Simulation summary

compound & symmetry & case & method & result & measured \\
\hline
Na$_2$S$_3$ & Fdd2 & - & DFT (r2SCAN) & volume 25.6 Å^3/atom & - \\
Y2RuAl & P4/mmm & - & DFT (PBEsol) & θ$_D$^el 319.4 K & - \\
LaNi2PN & Cmcm & - & SevenNet-l3i5 (machine-learned potential) & volume 13.8 Å^3/atom & - \\
AlN & P42/mnm & +3% uniaxial strain along [110], other dimensions held & HLE16 & calculated electronic band gap 4.56 eV & unstrained AlN (wurtzite, P63mc): band gap 6.02 eV (298 K) \\